[EAM (force field)] Ti2MoWCo6Pt6 (I-42m, tetragonal): K_0 = 216 GPa
[GGA-PBEsol] HoMn2Si2 (holmium manganese silicide) (I4/mmm, tetragonal): a = 3.846 Å, unit cell dimension c = 10.14 Å [experiment: a = 3.909, c = 10.424 Å (ThCr2Si2 type, powder, X-ray diffraction)]
[r²SCAN] Pd2NiTe4 (palladium nickel telluride) (C2/m, monoclinic), point defect Mn_Pd, sublattice concentration 1/8: energy of substitution = -0.1 eV
[GGA-PBEsol] Mn-Fe-Al compound MnFeAl2, (110) surface slab, around 8 angstroms thick, outermost iron swapped out for ruthenium: net spin moment = 0.9 μ_B/atom
[LDA] Sr-Fe-Pt-Sn compound Sr2FePtSn6 (Amm2, orthorhombic) (remark: doubtful: it includes the strain energy of another functional's geometry): formation energy from the elements = -0.5 eV/atom
[HSE12] MgZnS2 (magnesium zinc sulfide) (P3m1, trigonal), (11-20) surface plane, t_film = 7.8 Å (remark: doubtful: it includes the strain energy of another functional's geometry): surface energy γ = 0.5 J m-2
[r²SCAN] CaCu2GeSe4 (I-42m), (100) surface, 12.2 Å film: EA = 3.8 eV
[rVV10+SOC] BaBePH (11-20) surface (P3m1, trigonal), t_film = 6.0 Å: valence band maximum below the vacuum level = 3.8 eV
[AM05] LaCoGe2Si (Fmm2): average DOS within approximately ±0.4 eV of the Fermi level = 0.366 states/eV per atom
[HSE] Sr2NH (R-3m, rhombohedral), neutral point defect Vac_Sr, 28 atoms per supercell: theoretical maximum bandgap in the neighbourhood of the Fermi energy = 1.415 eV, theoretical E_gap (HOMO-LUMO) = 0.922 eV, total spin moment m_s of the cell = 2 Bohr magnetons, max. atomic spin moment m_s = 0.623 Bohr magnetons
[HSE] K2AuAgO4 (potassium gold silver oxide) (Pm, monoclinic), point defect Hg_Ag, sublattice concentration 1/4: a = 5.979 Å, unit cell dimension b = 4.346 Å, unit cell dimension c = 12.11 Å, average distance from the dopant site to its 4 nearest neighbors = 2.105 Å, relative variation of the volume per atom = 0.870 %
[HSE06+D3(BJ)] Sn2Te3S (Fmm2, orthorhombic): theoretical E_g = 0.6 eV
[HSE] K2AuCoO4 (potassium gold cobalt oxide) (Amm2, orthorhombic), (010) surface plane, t_film = 6.6 Å: theoretical E_g = 2.8 eV
[HSE] Y-Ag-Al compound Y3Ag2Al (P-3m1, trigonal), neutral point defect Y_Al, 36-atom supercell, elemental reference states (remark: doubtful: it includes the strain energy of another functional's geometry): energy of formation = 2.6 eV
[LDA] HfSn3S8 (hafnium tin sulfide) (Pm, monoclinic), point defect Sb_Sn (site 2 of 3), sublattice concentration 1/6: theoretical E_gap (HOMO-LUMO) = 0.000 eV
[r2SCAN+rVV10] Ru-In compound RuIn3 (P42/mnm, tetragonal), (100) surface plane, t_film = 14.0 Å: work function = 4.1 eV
[r2SCAN+D3(BJ)] PtNb2S4Se2 (C2/m, monoclinic), 2D sheet, N = 2 layers: average DOS within approximately ±0.2 eV of the Fermi level = 0.166 states/eV per atom
[MACE-MPA-0 (machine-learned potential)] Sc-Ti compound ScTi3 (Pmmn, orthorhombic), neutral point defect Vac_Ti (site 1 of 2), 32-atom supercell, Ti-rich conditions: energy of formation = 1.9 eV
[GGA-PBEsol] La2AgSi3 (lanthanum silver silicide) (P-6m2, hexagonal), (11-20) surface plane, t_film = 6.3 Å: surface energy γ = 1.2 J m-2
[PBEsol+DMFT] TiV2WN2 (Imm2), (100) surface, 3.9 Å film: theoretical E_g = 0.0 eV
[GGA-PBEsol] Sc5SeS5 (P-1, triclinic), point defect Al_Sc (site 2 of 3), sublattice concentration 1/15: average DOS within approximately ±0.4 eV of the Fermi level = 0.376 states/eV per atom
[r2SCAN+D3(BJ)] Au-In-Sn compound Au4InSn2 (Pbam, orthorhombic), point defect Ag_Au (next to 2 Au, 2 In and 3 Sn), sublattice concentration 1/16 (remark: doubtful): average DOS within approximately ±0.4 eV of the Fermi level = 0.295 states/eV per atom
[GGA-PBEsol] Nb-Ru-Ir compound Nb4Ru5Ir (P-1, triclinic), neutral point defect Vac_Nb (9-fold site), 30 atoms per supercell: average DOS within approximately ±0.4 eV of the Fermi level = 0.769 states/eV per atom
[SevenNet-0 (machine-learned potential)] BaFeRhAs2 (barium iron rhodium arsenide) (I-4m2, tetragonal): second-order elastic constant C44 = 19.39 GPa, VRH Poisson's ratio = 0.331, isotropic aggregate V_P = 3.494 km s⁻¹, polycrystalline shear wave velocity = 1.755 km s⁻¹, Θ_D (elastic) = 211.5 K